When an ordered alloy with Y on 1 of 8 Ga sites in GaAs in F-43m (neutral Ga7YAs8 cell of symmetry F-43m, in tension along [111], other stresses relaxed) is calculated with HSE06 on r2SCAN geometries (remark: on a coarse k-mesh that may miss the band edges), the band gap (from the highest filled to the lowest empty level, so zero if the guest adds carriers, at r2SCAN's highest stress) is 0.41 eV.